First-principles data

[DFT (PBEsol)] NbMo2 in Cmme: density of states within about 0.2 eV of the Fermi level = 0.584 states/eV per atom, shear modulus (Hill average) = 98.70 GPa, Young's modulus (Hill average) = 260.9 GPa, Drude plasma energy (mean over directions) = 7.164 eV, resistivity times mean free path, ρλ (mean over directions) = 7.492 10⁻¹⁶ Ω m², Poisson's ratio (Hill average) = 0.322
[SevenNet-l3i5 (machine-learned potential)] trigonal Sc2CaTe3 in P-3m1, No. 164 (remark: without LO-TO splitting): highest zone-center phonon = 188 cm-1